Computed values

compound, system, method, remark, "mean bond length in cation layer 1 (counted from the surface, mean of both faces) [Å]", "mean bond length in cation layer 2 (counted from the surface, mean of both faces) [Å]", "mean bond length in cation layer 3 (counted from the surface, mean of both faces) [Å]"
a free-standing (100) film of 6 cation layers cut from monoclinic (P21/c) HfO2, with 2 × (O added as a peroxide) on each face per 27 Å² cell, r2SCAN+rVV10, not checked against measurements, 2.109, 2.126, 2.125